Simulation summary

Formula, Space group, Case, Method, ΔE_sub [eV]
Mg2SiO4 (magnesium orthosilicate), P-3m1, "Sn substitutional on Si, 1/6 substitution", DFT (PBEsol), 4.9